DFT results

Cu₃Mo₃Ru₂ (P4̄m2, tetragonal) by PET-OMat-S (machine-learned potential) -> bulk modulus B_0 219 GPa
Mo₂S₂Se₄W (Cm, monoclinic) by rVV10 -> hole conductivity effective mass (directional harmonic mean) 0.885 m_e, Voigt–Reuss–Hill shear modulus 32.25 GPa, Young's modulus E in the Hill approximation 80.20 GPa, Poisson's ratio (Hill) 0.243
C₆NbTa₅ (P3̄m1, trigonal) by rSCAN -> volume 11.1 Å^3/atom
stannite-type CdCu₂SnTe₄, +1.6% strain applied along the [001] axis by DFT-LDA -> volume 28.4 Å^3/atom
CMgNi₂Rh (P4/mmm, tetragonal), lattice fixed to that of MgCoNi₂C by LDA (VWN) -> net magnetization 0.00 μ_B/atom
AuBa₂O₄Tl (P4/mmm, tetragonal), lattice fixed to that of Ba₂AuInO₄ by r2SCAN meta-GGA -> average nearest-neighbor distance ⟨d_NN⟩ 2.231 Å, average nearest-neighbor distance at the 6-coordinate Tl site 2.155 Å
Sc2Cu3RhSi4 (C222) by r2SCAN meta-GGA -> average distance between Cu and its 4 nearest neighbours 2.357 Å
GeW₃ (Pm3̄n, cubic) by SevenNet-l3i5 (machine-learned potential) (remark: without LO-TO splitting) -> highest optical phonon frequency at Γ 232 cm⁻¹